Simulation summary

When ZrSn2S4Se2 (space group Cm) (-0.75% biaxial strain parallel to (010)) is calculated with r2SCAN+D3(BJ), the atomic volume is 24 Å³ per atom.
When Sn2Te5 (space group C2/m) is calculated with BEEF-vdW, the atomic volume is 38 Å³ per atom.
We ran r2SCAN meta-GGA on MgCu2GeTe4 (space group I-42m) and found that its Voigt–Reuss–Hill shear modulus is 21.78 GPa, its Young's modulus (Voigt–Reuss–Hill average) is 57.41 GPa, its elastic stiffness constant C11 is 72.35 GPa, its elastic stiffness constant C12 is 45.17 GPa and its elastic stiffness constant C13 is 42.74 GPa.
We ran r2SCAN meta-GGA on Hf2PdSi2 (space group Immm) (at 3 GPa) and found that its mean density of states in a window of roughly ±0.2 eV centred on EF is 0.483 states/eV per atom.